Simulation summary

TlPb4Se5 (I4/mmm, #139), (114) facet / r2SCAN+rVV10 / surface energy 0.44 J/m²
Ag5Sn2 (C2/m, #12) / DFT (r2SCAN) / density 9.24 g/cm³ / cohesive energy 2.90 eV/atom / states at Fermi level 0.292 per eV per atom
Sr16Sc31InO64 (Cm, #8) / hybrid DFT (HSE06) / calculated band gap with spin-orbit coupling 4.51 eV
Ba8Ta7WO16N8 (P4mm) / r2SCANh / formation energy -2.56 eV per atom
sudburyite (PdSb) (P6_3/mmc, #194) / r2SCAN+rVV10 / density 9.31 g/cm³ / energy above competing phases -28 meV/atom / cohesive energy 4.05 eV/atom / states at Fermi level 0.40 per eV per atom; vs measured: density = 9.41 g/cm³ (sudburyite, calculated from X-ray cell)
Hf6C5O (C2/m) / DFT (r2SCAN) (remark: 100% if the elements aren't told apart) / share of the equilibrium shape on its main form of face 67 %
spinel Co3Se4 (Fd-3m, #227) / DFT (r2SCAN) / density 6.58 g/cm³ / energy above competing phases -21 meV/atom / cohesive energy 3.81 eV/atom; vs measured: density = 6.17 g/cm³ (bornhardtite)
Ta7Ru6B8 (P6/m, #175), (12-31) facet / BEEF-vdW, on RPBE's structures / adsorption energy of H by BEEF-vdW -0.84 eV